| Formula | Symmetry | Theory | Remark | Result |
|---|---|---|---|---|
| Ba4Au3Ge | Pmm2 | r²SCAN | - | imaginary dielectric function ε2 (interband only) at 0.5 eV 43; imaginary dielectric function ε2 (interband only) at 0.75 eV 28; imaginary dielectric function ε2 (interband only) at 1 eV 20; imaginary dielectric function ε2 (interband only) at 1.25 eV 16; imaginary dielectric function ε2 (interband only) at 1.5 eV 16; imaginary dielectric function ε2 (interband only) at 2 eV 10 |
| triclinic Cl10 Gd6 Ir1 | P-1, triclinic | HSE | - | theoretical band gap 0.56 eV |
| YHf3Ir2 | Pmc21 | r²SCAN | - | average Bader volume of Y 15.4 Å³; average Bader volume of Hf 15.5 Å³; average Bader volume of Ir 31.7 Å³ |
| tetragonal La2 Pt3 Ru1 Si4 | P-4m2, tetragonal | r²SCAN | metallic, and in good metals electrons carry most of the heat | B/G ratio 1.92; longitudinal sound velocity vL 5.17 km s⁻¹; shear wave velocity 2.87 km s⁻¹; mean sound speed 3.19 km s⁻¹; Debye temperature θD 363 K; minimum phonon thermal conductivity 0.88 W/(m K) |